## Cd2SnS2Se in P3m1
r2SCAN meta-GGA results
elastic constant C44: 31.50 GPa
Poisson's ratio (Hill average): 0.317
longitudinal speed of sound in a polycrystal: 4.261 km/s
transverse speed of sound in a polycrystal: 2.208 km/s
elastic Debye temperature: 260.3 K

## MgZrTiO5 in Cmc21, No. 36
GGA-PBEsol results
mean electronic relative permittivity: 4.503
long-wavelength refractive index (mean over directions): 2.122